DFT results

Crystal & Symmetry & System & Method & Result \\
\hline
La4Sb3O4 & Amm2 & - & r2SCAN+rVV10 & ρ 6.39 g cm⁻³; energy above the convex hull of competing phases 4 meV per atom; cohesive energy Ec 6.06 eV per atom; DOS at EF 0.13 per eV per atom \\
InMgAgSe3 & Cm & - & r2SCAN+rVV10 & ρ 4.94 g cm⁻³; energy above the convex hull of competing phases 26 meV per atom; cohesive energy Ec 3.42 eV per atom \\
Zr4YN4 & I4/m & neutral N-site vacancy (VN), N-rich growth conditions & r2SCAN & formation enthalpy 4.0 eV \\
FeHfAs & Pnma & - & r2SCAN & heat of formation -0.7 eV per atom \\